r2SCAN gives CoCu$_2$O$_4$Rh (C2/m, no. 12) (remark: without LO-TO splitting) a highest zone-center phonon of 704 cm-1. r2SCAN gives Ba$_2$O$_6$TeZn (Fm$\bar{3}$m, no. 225) (remark: without LO-TO splitting) a highest zone-center phonon of 697 cm-1.